Task: estimate the DFT-r2SCAN result for an O atom (bonded to 2 In and 1 Ga; to 2 In, 1 Ga and 1 Zn without the defect; 3.62 Å from the defect) at interstitial H (charge -1; as a hydroxyl; nearest metals Zn at 2.5 Å, Ga at 2.8 Å, In at 2.9 Å, Zn at 3.0 Å and Ga at 3.1 Å) in amorphous InGaZnO4 (cooled at 270 K/ps) (remark: not checked against measurements; a learned potential made the glass; metals trap two of the electrons, and in HSE06 such forms are almost never as stable as charge +1; includes a lasting rearrangement of the glass; without the cell's charged background, about 0.2 eV higher per unit of positive charge; with the core hole its sign may differ).
Answer: initial-state O 1s binding-energy shift (relative to its element's mean in the defect-free film) -0.52 eV and initial-state O 1s binding-energy shift (relative to the same atom without the defect) -0.26 eV